HgZnGaAs2 (space group P2/m) by PET-MAD-S 1.6 (machine-learned potential) => V/N 21.1 Å^3/atom
BiSbSeTe2, isolated sheet, strained +1.5% along both in-plane axes by PET-OMat-S (machine-learned potential) => E_strained − E_unstrained 2.986 meV/atom, mean in-plane stress (σ_xx + σ_yy)/2 (negative in compression) 0.968 N/m
molybdenum arsenide MoAs2 (space group No. 12), +3.6% [001]/[010] shear strain by GGA-PBE => electronic DOS in a window of about ±0.2 eV centered on the Fermi energy 0.351 states/eV per atom
titanium cobalt nickel silicide Ti2CoNi3Si6 (space group No. 38), uniaxial [001] strain of +3%, laterally clamped by MACE-MPA-0 (machine-learned potential) (remark: doubtful: it relaxed to a cell whose proportions differ from the given one's by over 8%) => E_strained − E_unstrained 7.181 meV/atom, tension-positive uniaxial stress 5.492 GPa